At the r²SCAN+rVV10 level, SnTe(100) [Fm-3m]/MoTe2(0001) [P6_3/mmc] shows a work of separation of 0.395 J/m², a shortest distance across of 3.77 Å and an interface dipole of -0.0810 eV.